Calculated properties

Compound & Case & Method & Remark & Lower limit of log10(uptake rate on TiN(100) / uptake rate on HfO$_2$) at 150 °C & Lower limit of log10(uptake rate on TiN(100) / uptake rate on HfO$_2$) at 250 °C & Lower limit of log10(uptake rate on TiN(100) / uptake rate on HfO$_2$) at 350 °C & Upper estimate of the log10 relative uptake rate, TiN (100) versus HfO$_2$, at 150 °C & Upper estimate of the log10 relative uptake rate, TiN (100) versus HfO$_2$, at 250 °C & Upper estimate of the log10 relative uptake rate, TiN (100) versus HfO$_2$, at 350 °C \\
\hline
bare TiN(100) vs. a-HfO$_2$, σ(OH) = 6.7 nm⁻² & initial uptake of tetrakis(dimethylamido)hafnium after the inhibitor butanal (100 Pa; a layer with a one-molecule gap in each cell wherever it stays), p$_{precursor}$ = 10 Pa & transition-state theory on rev-vdW-DF2//r2SCAN+rVV10 (no better than guessing on published processes) & this method missed its lab check on sticking probabilities; first steps on ideal surfaces, not a film's selectivity; one patch of a glass that a learned potential made; the limits are for a further step that takes 1 s or no time; this approach missed its lab check on selectivity; uptake on HfO2 is rough; uptake on TiN(100) is rough & -34.7 & -30.3 & -27.2 & -27.1 & -24.1 & -21.9 \\